According to r²SCAN+rVV10, C12H14I2N2Zn (C2/c, no. 15) has an enthalpy of formation of -0.15 eV atom⁻¹. At the r²SCAN+rVV10 level, Mg2BeCl6 (C2/c, no. 15) shows an enthalpy of formation of -1.96 eV atom⁻¹. At the r²SCAN+U+rVV10 level, Ti6CBr12 (P-1, no. 2) shows an enthalpy of formation of -1.27 eV atom⁻¹. According to DFT (r2SCAN), MnGeOTe (P21/m) has an enthalpy of formation of -0.76 eV atom⁻¹. At the DFT (r2SCAN) level, Sc3ZrGa12 (P4/mmm, no. 123) shows an enthalpy of formation of -0.51 eV atom⁻¹. According to DFT (r2SCAN), YRh2Ga (R-3m, no. 166) has an enthalpy of formation of -0.89 eV atom⁻¹. According to DFT (r2SCAN), Ca2CuAu7 (P-4m2, no. 115) has an enthalpy of formation of -0.43 eV atom⁻¹. According to DFT (r2SCAN), Mg4IrIn3 (P4/mmm, no. 123) has an enthalpy of formation of -0.21 eV atom⁻¹. According to r²SCAN+U, HfV2O6 (Cm, no. 8) has an enthalpy of formation of -2.87 eV atom⁻¹. According to r²SCAN+U, Rb3Pb2CoF9 (P-3m1) has an enthalpy of formation of -2.66 eV atom⁻¹. According to DFT (r2SCAN), SrIrAs2 (R-3m, no. 166) has an enthalpy of formation of -0.77 eV atom⁻¹. According to DFT (r2SCAN), Ca2MgAu3Ga4 (P-4m2, no. 115) has an enthalpy of formation of -0.57 eV atom⁻¹. At the DFT (r2SCAN) level, VRu2P (Cmcm, no. 63) shows an enthalpy of formation of -0.51 eV atom⁻¹. At the DFT (r2SCAN) level, LaPt3Sn (I4mm, no. 107) shows an enthalpy of formation of -0.89 eV atom⁻¹. According to DFT (r2SCAN), TiRhZnIn (F-43m, no. 216) has an enthalpy of formation of -0.44 eV atom⁻¹. At the r²SCAN+U level, CrP4O12 (C2/c, no. 15) shows an enthalpy of formation of -2.24 eV atom⁻¹.